Computed values

| compound | space group | functional | remark | result | experiment |
|---|---|---|---|---|---|
| La2MgMnNi8 | I-42d, no. 122 | r2SCAN meta-GGA | - | volume 14.6 A^3/atom | - |
| Rb$_2$CuSbSe$_4$ | #11 | r2SCAN meta-GGA | the crystal is unstable | energy release (−ΔE) on reactive uptake of O$_2$ 4.23 eV per molecule | - |
| BaBi$_4$O$_6$Br$_2$ | #139 | r2SCAN+rVV10 | - | ρ 8.03 g cm⁻³; signed distance to the hull of all other phases (positive above) 136 meV per atom; E$_{coh}$ 4.04 eV/atom; total density of states (TDOS) at E$_F$ 0.10 per eV per atom | - |
| molybdenum mononitride | #160 | PET-MAD, harmonic (on a structure that the potential relaxed and DFT didn't) | - | lowest Γ-point optical phonon frequency from a machine-learned potential (negative if imaginary) 51 cm⁻¹; highest Γ-point phonon frequency without LO-TO splitting (machine-learning potential) 557 cm⁻¹; lowest phonon frequency at cell-doubling wavevectors from a machine-learning potential (negative if imaginary) -196 cm⁻¹; imaginary soft-mode frequency from an ML potential (most negative value, 0 if none) -196 cm⁻¹; highest phonon frequency from a machine-learned interatomic potential 566 cm⁻¹ | - |
| UAsS | #129 | DFT (PBE) | - | ρ 9.46 g cm⁻³; signed distance to the hull of all other phases (positive above) -92 meV per atom; E$_{coh}$ 5.24 eV/atom; total density of states (TDOS) at E$_F$ 1.96 per eV per atom | density = 9.326 g/cm³ (PbFCl type, X-ray diffraction) |
| ErZnF5 | P21/m | r2SCAN meta-GGA | 4f levels left out | calculated band gap E$_g$ 5.84 eV | - |
| AgInSnSe$_4$ (silver indium tin selenide) | #74 | r2SCAN+rVV10 | - | heat of formation -0.48 eV/atom | - |
| CsSc$_2$F$_7$ (cesium scandium fluoride) | #123 | r2SCAN, under hydrostatic pressure | - | bulk modulus under hydrostatic pressure 57 GPa | - |
| Sr-Pt-Cd-Tl compound Sr$_5$PtCdTl | #46 | r2SCAN meta-GGA | - | volume 35.7 A^3/atom | - |
| NaCuSe | P63/mmc | HSE06 hybrid DFT | - | calculated minimum vertical gap between the valence and conduction bands 1.11 eV; ρ 4.52 g cm⁻³; signed distance to the hull of all other phases (positive above) -24 meV per atom | - |
| Na$_2$CdH$_4$ (sodium cadmium hydride) | #55 | r2SCAN meta-GGA | - | volume 12.7 A^3/atom | - |
| Y$_2$MnCrO$_6$ (yttrium manganese chromium oxide) | #14 | r2SCAN meta-GGA | - | calculated band gap E$_g$ 0.52 eV | - |